Simulation summary

ZnSrAsF in P4/nmm, (101) face, terminated by Sr over ZnF, from the bulk band edges
functional: HSE
ionization potential: 2.84 eV

WSc2Ba3O9 in P-3m1, (10-11) face, terminated by a half layer of BaO over ScO2, from the bulk band edges
functional: r²SCAN
ionization potential: 4.96 eV